ScMo2C2H (Imm2) by DFT-r2SCAN => atomic volume 11.1 Å^3/atom
C14 Laves phase TmRe2 by DFT-r2SCAN => r2SCAN superconducting gap anisotropy on the Fermi surface 60 %, coherence length ξ of the defect-free superconductor calculated with the r2SCAN functional 98 nm, defect-free London length λL with the r2SCAN functional 60 nm, electron–phonon coupling constant times mean square phonon energy in r2SCAN 153 meV², ω_log (r2SCAN) 13.5 meV, thermodynamic critical field Hc at 0 K 43 mT
KBaCu2Sb2 (Pnnm) by r2SCAN+rVV10 => density ρ 5.30 g/cm³, decomposition energy (negative if stable) 52 meV atom⁻¹, cohesive energy of the solid 3.39 eV per atom, DOS at EF 0.24 per eV per atom
Cu2HgSnTe3S (Cm) by r2SCAN+rVV10 => shear modulus of elasticity 21 GPa, Young modulus 55 GPa
Mg5Ag2Sb4 (I-42m) by r2SCAN with the gap of HSE06, with independent particles => k (film, λ = 365 nm) 2.38, real part of the film's complex refractive index at 365 nm 4.30
LuYAl6 (P4/mmm) by DFT-r2SCAN => formation enthalpy -0.44 eV per atom
GaAlO3 (Pna2_1) by DFT-r2SCAN => largest e33 over all crystal orientations 0.94 C/m², largest d33 over all crystal orientations 3.6 pC/N, largest g33 over all crystal orientations 30.8 mV m/N, largest shear piezoelectric strain constant 6.5 pC/N, hydrostatic piezoelectric charge coefficient 1.5 pC/N, highest piezoelectric coupling k² for thickness-longitudinal vibration 2.2 %
YReC2 (P6_3/mmc) by DFT-r2SCAN => magnetic moment per atom 0.00 μB/atom